Computed values

DFT (PBEsol) gives a neutral O interstitial in Mn3WO6 [R-3] (40-atom cell) (remark: not the ground state) a net spin moment of the cell of 58 μB and a largest spin moment on one atom of 4.173 μB.